DFT results

Mo2SeS3, 2D sheet, under an in-plane biaxial strain of -0.8% / HSE03 (remark: doubtful) / conduction band minimum below the vacuum level 3.58 eV
SnSc2Se4, 2D sheet / DFT-HSE06 (remark: doubtful) / conduction band minimum below the vacuum level 5.45 eV
In2SeS, 2D sheet, under an in-plane biaxial strain of +1% / HSE06@PBE (remark: doubtful) / conduction band minimum below the vacuum level 4.37 eV
InS, 2D sheet / DFT-PBE / conduction band minimum below the vacuum level 3.67 eV
BSb, 2D sheet, under an in-plane biaxial strain of +2% / DFT-PBE / conduction band minimum below the vacuum level 4.31 eV
CaH4ZnO4, 2D sheet, under an in-plane biaxial strain of +0.5% / DFT-PBE / conduction band minimum below the vacuum level 1.53 eV
TiPt2S2Se4, 2D sheet, ε_xx = +2%, other strain components zero, x ∥ shortest lattice vector / DFT-PBEsol (remark: doubtful) / conduction band minimum below the vacuum level 4.95 eV
AsTeCl, sheet / DFT-r2SCAN / conduction band minimum below the vacuum level 3.89 eV
CrOCl, sheet / DFT-r2SCAN / conduction band minimum below the vacuum level 4.83 eV
GeBiSbSe4, 2D sheet / DFT (LDA) (remark: doubtful) / conduction band minimum below the vacuum level 5.89 eV
WMoS4, 2D sheet, under an in-plane biaxial strain of +4% / DFT-r2SCAN / conduction band minimum below the vacuum level 4.89 eV
Sb2Te2Se, 2D sheet, under an in-plane biaxial strain of +4% / DFT-PBE / conduction band minimum below the vacuum level 4.46 eV
Sb2Se2Te, 2D sheet, under an in-plane biaxial strain of +3% / DFT-PBE / conduction band minimum below the vacuum level 5.15 eV
CrGeTe3, 2D sheet, under an in-plane biaxial strain of -2.4% / DFT-r2SCAN / conduction band minimum below the vacuum level 4.52 eV
Zr2SSe3, 2D sheet / DFT-r2SCAN / conduction band minimum below the vacuum level 5.57 eV
GeSb2SeTe3, 2D sheet / revPBE (remark: doubtful) / conduction band minimum below the vacuum level 4.67 eV